Calculated properties

- Cu(110)/ML α-In$_{2}$Se$_{3}$ (tetrahedral In down) junction: r2SCAN+rVV10 rigid work of separation 0.904 J/m^2, interlayer distance 2.31 angstrom, contact work function 4.48 eV, change in E$_{vac}$ after adding the 2D layer 1.04 eV